DFT results

Crystal  System  Theory  Remark  Activation barrier for ferroelectric switching [meV per formula unit]  Energy of the switched state referenced to the as-built state, dopants staying on the same sites [meV per formula unit]  Half the switched polarization along c [μC/cm²]
ZrO2:Zn (Pca2₁, 3.12% cation-site substitution, 1.56% of O sites vacant for charge balance)  uniform switching with polar-spacer interchange, (001) film, ε_biax = -2%, one quasirandom Zr31ZnO63 cell  DFT-LDA  not checked against measurements  42.9  26.3  57.2